orthorhombic NiPtGeSi (Pmc21, No. 26) was studied in GGA-PBEsol, where its density of states within about 0.2 eV of the Fermi level equals 0.255 states/eV per atom, its shear modulus (Hill average) equals 79.31 GPa, its Young's modulus (Hill average) equals 206.3 GPa, its Poisson's ratio (Hill average) equals 0.301, its longitudinal speed of sound in a polycrystal equals 5.149 km/s and its transverse speed of sound in a polycrystal equals 2.749 km/s.

Within GGA-PBEsol, orthorhombic NbTiGe2 (Cmmm, No. 65) is found to have a density of states within about 0.2 eV of the Fermi level of 0.590 states/eV per atom, a shear modulus (Hill average) of 63.75 GPa and a Young's modulus (Hill average) of 167.1 GPa.

Within GGA-PBEsol, the (100) MnP-type NiSi surface (Pnma, No. 62) (5.1 Å film) is found to have a density of states within about 0.2 eV of the Fermi level of 0.723 states/eV per atom.

the (100) orthorhombic TiHfSi2 surface (Pmn21, No. 31) (3.7 Å film) was studied in PW91, where its density of states within about 0.2 eV of the Fermi level equals 0.721 states/eV per atom.

the (11-20) hexagonal Ga3InC3 surface (P-6m2, No. 187) (8.6 Å film) was studied in WC, where its density of states within about 0.2 eV of the Fermi level equals 0.278 states/eV per atom.

The (010) surface of HfTiVN3 (Imm2) (4.4 Å film) was studied in optB88-vdW, where its density of states within about 0.2 eV of the Fermi level equals 0.458 states/eV per atom and its spin polarisation near the Fermi level equals -10.59 %.

Within LDA, trigonal GeSiC (P3m1, No. 156) is found to have a density of states within about 0.2 eV of the Fermi level of 0.185 states/eV per atom.

Within r²SCAN, the (001) tetragonal NbTiN2 surface (I41/amd, No. 141) (4.3 Å film) is found to have a density of states within about 0.2 eV of the Fermi level of 0.609 states/eV per atom.